1. clean Ge(100)-p(2×2) with buckled dimers, Hf atom (in C9H24HfN3; bonded to 3 N, and to 2 Ge of the surface) of the adsorbed product of the step Hf(NEtMe)4 → Hf(NEtMe)3* + NEtMe*, coverage 0.78 per nm²: r2SCAN ΔSCF on r2SCAN+rVV10 geometries (remark: not checked against measurements; the product may have lower forms; less sure for a transition metal in a compound) initial-state part of the Hf 4f7/2 shift (relative to Hf bonded to 4 N in gaseous Hf(NEtMe)4) 2.93 eV
2. non-crystalline Si3N4 functionalized with NH2 at 4.3 groups/nm² and NH at 4.3 groups/nm², Hf atom (bonded to 4 I, and to 2 N of the surface) of intact adsorbed HfI4, coverage 0.86 per nm²: r2SCAN ΔSCF on r2SCAN+rVV10 geometries (remark: not checked against measurements; one small patch, and a learned potential made the glass; the surface is metastable, as it has a lower form; at best metastable, as a reacted form is lower; less sure for a transition metal in a compound) initial-state contribution to the Hf 4f7/2 core-level shift relative to Hf bonded to 4 I in gas-phase HfI4 -1.42 eV